1. Cl diffusion along the symmetrical [1-10] tilt boundary (Σ = 3, (111) boundary plane) in body-centred cubic W: GGA-PBEsol (remark: the same calculation in r2SCAN missed its lab check) energy of substitutional Cl relative to the lowest-energy Cl configuration there 0.36 eV, ΔE of the Cl interstitial or interstitialcy vs. the most stable Cl configuration there 0.00 eV